Calculated properties

[r2SCAN+rVV10] tetragonal MnPd12Au3 in P4/mmm, No. 123, Zn atom occupying a Pd lattice site (site 5 of 5), 1 in 24 (remark: doubtful): total magnetic moment per cell = 11.4 μ_B
[r2SCAN] orthorhombic Ag13In3 in Amm2, No. 38, Sn atom occupying an In lattice site (next to 11 Ag and 1 In), 1 in 6: density of states within about 0.4 eV of the Fermi energy = 0.256 states/eV per atom